First-principles data

- orthorhombic HfN4Nb3(100) slab (Imm2, no. 44), 4.5 Å film: r2SCAN (remark: doubtful: it includes the strain energy of another functional's geometry) surface energy 2.61 J/m2
- rhombohedral AsGeMgP(11-20) slab (R3m, no. 160), 6.0 Å film: PBEsol surface energy 0.48 J/m2
- trigonal Al2InN3(11-20) slab (P3m1, no. 156), 8.1 Å film: r2SCAN electron affinity 3.84 eV
- orthorhombic AuLi3S2(010) slab (Ibam, no. 72), 11.2 Å film: HSE06@PBE calculated band gap 2.81 eV
- Mg5In (P-62m), (10-10) surface, 14.4 Å film: PBEsol mean distance to the nearest neighbour 3.107 Å, distance between the film's outermost nuclei 12.71 Å, shortest distance between two atoms 3.086 Å
- cubic CNb (F-43m, no. 216), neutral native C interstitial, 32-atom cell, Nb-rich: PBE formation energy 1.72 eV
- monoclinic GeN4Si2(010) slab (P21/m, no. 11), 5.9 Å film: HSE06@PBE ionization potential 7.05 eV
- trigonal In2La3Sc(10-10) slab (P-3m1, no. 164), 14.4 Å film: PBE work function 3.25 eV
- tetragonal Al2Ga(001) slab (I4/mmm, no. 139), 17.6 Å film: PBE surface energy 0.92 J/m2
- orthorhombic NiSi2Ti (Pmn21, no. 31): RPBE (remark: doubtful: it includes the strain energy of another functional's geometry) formation energy -0.50 eV/atom
- cubic Cs2F6Ge(110) slab (Fm-3m, no. 225), 9.7 Å film: PBE mean distance to the nearest neighbour 2.132 Å, distance between the film's outermost nuclei 8.883 Å, shortest distance between two atoms 1.823 Å
- PbSb2Te4, 2D form: r2SCAN hole mass (harmonic mean over directions) 0.279 m_e
- monoclinic CoNiSi8V2 (C2/m, no. 12): PBE volume 14.1 Å³/atom
- tetragonal NbO8Si2Y (I-4m2, no. 119), Ga-on-Si substitution (site 1 of 2), 12.5% Ga: PBE (remark: doubtful: the moment doesn't fit the electron count, so bands are partly filled on this k-mesh) net spin moment of the cell 0.838 μB, largest spin moment on one atom 0.055 μB
- rhombohedral KS2Ti (R-3m, no. 166): PBE volume 21.1 Å³/atom
- L12 NiPt3 (Pm-3m): PBEsol density 19.11 g/cm³, mean distance to the nearest neighbour 2.704 Å, lattice constant a 3.825 Å, mean distance from Pt to its 12 nearest neighbours 2.704 Å, mean distance from Ni to its 12 nearest neighbours 2.704 Å
- Au, thin (111)-oriented layer, about 12 Å thick, with Ag for the outermost Au: vdW-DF-cx density of states within about 0.2 eV of the Fermi level 0.289 states/eV per atom
- B20 NiSi (P213, no. 198), neutral missing Si atom, 32-atom cell, Ni-rich: SevenNet-0 (machine-learned potential) formation energy -1.30 eV
- orthorhombic Pb3Se2Sn2Te3(010) slab (Imm2, no. 44), 9.4 Å film: HSE06 electron affinity 3.60 eV
- zinc-blende CdS(110) slab, 12.6 Å film: PBE+D3(BJ) (remark: doubtful: it includes the strain energy of another functional's geometry) surface energy 0.54 J/m2
- orthorhombic CdO6Sn5 (Pmm2, no. 25), 2D form, 2 layers: r²SCAN+D3(BJ) calculated smallest direct gap 0.476 eV
- cubic AlN(001) slab (Fm-3m, no. 225), 22.2 Å film: LDA (remark: doubtful: it includes the strain energy of another functional's geometry) surface energy 1.74 J/m2
- MoTa, thin (010)-oriented layer, about 14 Å thick ({110} on the underlying cubic axes): r2SCAN work function 4.72 eV
- SnSi3O8 (Pmmm): PBE lattice constant a 2.828 Å, lattice constant b 6.215 Å, lattice constant c 6.275 Å, density 4.983 g/cm³, mean distance to the nearest neighbour 1.815 Å, mean distance from Sn to its 6 nearest neighbours 1.997 Å